DFT results

We ran r²SCAN on rhombohedral Nb2InC (niobium indium carbide) (R-3m) and found that its resistivity from phonons at 300 K (in the basal plane) is 26.55 μΩ cm, its resistivity from phonons at 300 K (along c) is 25.82 μΩ cm, its electron-phonon coupling constant λ is 0.489 and its electrons' mean free path at 300 K is 5.749 nm.
When tetragonal intermetallic SrTiPt (P4/nmm) (fixed SrHfPt cell) is calculated with GGA-PBEsol, the resistivity from phonons at 300 K (in the basal plane) is 22.57 μΩ cm, the resistivity from phonons at 300 K (along c) is 203.8 μΩ cm, the electron-phonon coupling constant λ is 0.297 and the electrons' mean free path at 300 K is 5.651 nm.
We ran r²SCAN on tetragonal intermetallic Ti4Ag (I4/mmm) (remark: doubtful) and found that its resistivity from phonons at 300 K (in the basal plane) is 160.8 μΩ cm, its resistivity from phonons at 300 K (along c) is 148.5 μΩ cm, its electron-phonon coupling constant λ is 2.886 and its electrons' mean free path at 300 K is 1.403 nm.
When rhombohedral ordered Al0.5Ga0.5 (R-3m) is calculated with GGA-PBEsol, the resistivity from phonons at 300 K (in the basal plane) is 5.582 μΩ cm, the resistivity from phonons at 300 K (along c) is 4.661 μΩ cm, the electron-phonon coupling constant λ is 0.807 and the electrons' mean free path at 300 K is 10.15 nm.